Formula, Space group, Case, Theory, Remark, Result
(3-dimethylaminopropyl)dimethylindium adsorbed on bare amorphous InGaZnO4, -, "coverage 0.86 per nm², intact", ωB97M-V//r²SCAN+rVV10, "not checked against measurements; partly dissociated, with a bond stretched by over 18%; one small patch, and a learned potential made the glass; at best metastable, as a reacted form is lower in r2SCAN+rVV10", adsorption energy (negative if bound) -2.05 eV
product complex of the gas-phase protolysis IrCp(CO)2 + HCl → IrCl(CO)2 + CpH, -, singlet, ωB97X-D3(BJ), -, entropy change from the isolated reactants at 298 K and 1 bar -134.0 J/(mol K); net charge of the first reactant fragment from Hirshfeld population analysis 0.24 e
gaseous GeF2(OH)2, -, name: difluorodihydroxygermane, r²SCAN-D4//ωB97X-D3(BJ), not checked against measurements, VIE 12.25 eV; AIE 11.71 eV; adiabatic electron affinity (EA_a) 0.87 eV; E(neutral) − E(anion) at the anion's equilibrium geometry 2.99 eV
gas-phase dissociative electron attachment e⁻ + GaCl2(Me-amd) → GaCl2⁻ + Me-amd, -, "Me-amd: N,N'-dimethylacetamidinato", r²SCAN-D4//ωB97X-D3(BJ), not checked against measurements, thermochemical reaction threshold ΔE(0 K) 0.96 eV
surface reaction AlH(ads) → Al(ads) + H(ads) on Al/Co-terminated CoAl(110), -, -, RPBE//rev-vdW-DF2, this method puts whole depositions too far uphill, ΔE_rxn (species adsorbed separately) -0.08 eV
HfMoP, "P6̄2m, #189", r2SCAN structure, DFT-PBEsol, -, ballistic conductance per unit area across the (0001) plane 0.365 ×10¹⁵ S/m²; ballistic conductance per unit area across the (101̄0) plane 0.219 ×10¹⁵ S/m²; ballistic conductance per unit area across the (112̄0) plane 0.220 ×10¹⁵ S/m²; ballistic conductance per unit area across the (101̄1) plane 0.340 ×10¹⁵ S/m²
4H-SiC(0001) with each surface Si atom singly terminated by hydrogen, -, "band of the rock of CH3 bonded to Si (the 2nd highest in wavenumber of 3 such; 2 modes per cell) at the reacting site after the step Si-H* + SiMe3(NMe2) → Si-SiMe3* + HNMe2, 1.0 nm² cell", rev-vdW-DF2, not checked against measurements; the product may have lower forms, per-cell infrared absorption intensity for light polarized normal to the surface 0.0 km/mol
acetic acid adsorbed on bare rutile SnO2(110), -, "coverage 0.78 per nm², intact", r²SCAN+rVV10, "at best metastable, as a reacted form is lower in r2SCAN+rVV10", "shortest O_ads–Sn_surf bond distance 2.15 Å; r_min(H···O), hydrogen bond O–H···O with adsorbate as H donor 2.04 Å; largest C-O bond length change, adsorbed minus free molecule -0.052 Å; largest O-H bond length change, adsorbed minus free molecule 0.018 Å; largest change in C-C bond length on adsorption -0.014 Å"
gaseous WS3⁺, -, "doublet, cation of: tungsten trisulfide", ωB97X-D3(BJ), -, stockholder (Hirshfeld) charge on W 0.67 e; Hirshfeld partial charge on each sulfur atom 0.11 e; Hirshfeld N_α − N_β for the W atom -0.23; Hirshfeld atomic spin population of each S 0.42
CH₂NH* → CHNH* + H* on Co(0001), -, -, rev-vdW-DF2, not checked against measurements, ΔE_rxn (species adsorbed separately) -0.31 eV
c-Si, -, "migration of the In_Si–V_Si pair, path: the lowest for long-range travel, charge 0", DFT (r2SCAN), this method missed its lab check, "lowest principal component of the activation elastic dipole tensor, transition state minus the orientation average of the ground state (positive if the crystal expands) -9.5 eV; ΔP_2 (ΔP_1 ≤ ΔP_2 ≤ ΔP_3), principal values of the saddle-point elastic dipole minus the orientation-averaged ground-state dipole, positive = expansive -1.8 eV; largest eigenvalue of ΔP_ij = P_ij(saddle) − ⟨P_ij(ground state)⟩ averaged over orientations (positive for lattice expansion) 11.8 eV"
bare AlN(10-10), -, "band of the umbrella of CH3 bonded to Al and Si (mixed with the umbrella of CH3 bonded to Si; one mode per cell) at the reacting site after the step SiMe3(NMe2) → SiMe3* + NMe2*, 0.9 nm² cell", r²SCAN+rVV10, not checked against measurements; the product may have lower forms, per-cell infrared absorption intensity for light polarized normal to the surface 22 km/mol
transition state in the aqueous cleavage of the Ti-O bond of Ti(OH)2F-OTi(OH)3 (a cluster model of TiO2) by water, -, "3 further explicit waters, in pure water, hydrolysis; at this point: Ti-O breaks", ωB97M-V/SMD//B3LYP-D4, -, Wiberg bond order (WBO) of the titanium–oxygen bond to the leaving group 0.08; IAO-derived charge of the titanium center 1.57 e; intrinsic atomic orbital (IAO) charge of the departing oxygen -0.80 e
W, "Im3̄m, #229", "(7 7 2̄) surface plane, unreconstructed, vicinal to (110)", RPBE on rescaled PBEsol geometries, not checked against measurements, specific surface energy 3.3 J m-2
dissociation of adsorbed CH₃C(O)CC(CH₃)O into adsorbed CH₃C(C)O and adsorbed CH₃CO on the Ru/Si-terminated (110) surface of CsCl-type RuSi, -, -, rev-vdW-DF2, this method missed its lab check, barrier height from the adsorbed reactant to the transition state 1.01 eV
"methyl-terminated amorphous SiO₂ with residual OH (2.8 Si-CH₃ and 1.4 OH per nm²), a model of SiOCH", -, "reaction [C2H3O2]* + Ru(tmm)(CO)3 → [C2H3O2]Ru(tmm)(CO)2* + CO (Ru(tmm)(CO)3 = tricarbonyl(trimethylenemethane)ruthenium) at a full inhibitor layer of acetic acid (bound by AcOH + OH* → C2H3O2* + H2O; 0.7 per nm²), 1.45 nm² cell", r²SCAN+rVV10, not checked against measurements; one patch of a glass that a learned potential made; the slab may have a lower form, "ΔE_rxn (separated reactants → adsorbed products) 1.19 eV; overall reaction energy, separated reactants to separated products 1.36 eV"
the reaction Mo(C6H6)2* → Mo(C6H6)* + C6H6* on Mo(110) precovered with 4.6 NH per nm², -, 1.75 nm² cell, harmonic transition-state theory on optB88-vdW//rev-vdW-DF2, "the same calculation in rev-vdW-DF2 missed its lab check on clean surfaces' barriers; the saddle is mainly another motion than the bond's breaking; may be too fast, as any rise to the separated fragments isn't counted", "200 °C forward rate constant, log10(k/s⁻¹) 1.7; 300 °C forward rate constant, log10(k/s⁻¹) 3.7; 400 °C forward rate constant, log10(k/s⁻¹) 5.0"
gas-phase bond fission of CrO₂Cl₂ yielding CrOCl₂ + O, -, -, PBE0-D3(BJ)//ωB97X-D3(BJ), not checked against measurements; the double hybrid and the other functionals disagree, bond dissociation energy (BDE) at 0 K 3.54 eV
gaseous In(hmds)⁺, -, "doublet, cation of: (bis(trimethylsilyl)amido)indium", ωB97X-D3(BJ), -, zero-point vibrational energy (ZPVE) 6.221 eV
CH₂CHNH₂/NiSi₂(111) (Si-terminated), -, -, rev-vdW-DF2, -, smallest bond length between C of the adsorbate and Si of the surface 1.95 Å; smallest bond length between N of the adsorbate and Si of the surface 2.04 Å; longest C-H bond length in the adsorbate 1.11 Å; C–C bond length in the adsorbate 1.54 Å; internal C-N bond length of the adsorbate 1.52 Å; internal N-H bond length of the adsorbate 1.03 Å
RuAl, "Pm3̄m, #221", "substitutional V on the Ru sublattice at an anti-phase boundary on (112), with a shift of 1/2[11-1], after sliding sideways from the ideal structure", DFT (r2SCAN), -, "Bader charge on V at the site closest to the fault plane 0.84 e; nearest-neighbor distance of V on the site nearest the fault plane 2.374 Å; Q_Bader(V), far from the fault 0.80 e; shortest interatomic distance to V at a site far from the fault 2.542 Å; relaxation volume far from the fault 2.8 Å³"
low-k organosilicate glass (SiCOH) with a 1:3 CH3:Si ratio (Si₃₀C₁₀O₅₅H₃₀ supercell), -, "reaction Si-CH3 + HCl → Si-Cl + CH4 of one molecule with one Si-CH3 bond, at one 1.84 Å bond picked for a low product, with the attacked Si bonded to 3 O and 1 C, and the leaving C to 3 H and 1 Si at angles of 111°, 111° and 111° to the bond, with the molecule beside it, before it reacts", r²SCAN+rVV10, the glass is a bond-switching model, interatomic distance from the attacked Si center to the leaving-group C 1.84 Å; Si–Cl distance (attacked atom to the molecule's Cl) 7.08 Å; separation between the incoming molecule's Cl and the transferred H 1.29 Å; C(leaving)–H(transferred) distance 5.34 Å
wurtzite Al₀.₆₇Sc₀.₃₃N with silicon substituted on 12.5% of cation sites and a compensating cation-vacancy concentration of 4.17% of cation sites, -, "stress-free, one quasi-random Al24Sc16Si6N48 cell", r²SCAN+rVV10, -, cell volume per cation 22.71 Å³; axial ratio c/a 1.537; average internal structural parameter u 0.3973
AlB2-type VB₂, -, "(10-10) top surface, current along [-12-10], single crystal with fully diffuse surfaces", r²SCAN + a Boltzmann size-effect model, not checked against measurements; its bulk resistivity comes from a calculation that missed its lab check, resistivity of a 5 nm wide square wire at 295 K 26.4 uOhm cm; resistivity of a 10 nm wide square wire at 295 K 17.4 uOhm cm; resistivity of a 20 nm wide square wire at 295 K 12.9 uOhm cm